DFT results

crystal & symmetry & theory & remark & ΔH_f [eV per atom] \\
\hline
RbKNb2O6 & No. 123 & DFT (PBE) & doubtful: it includes the strain energy of another functional's geometry & -2.38 \\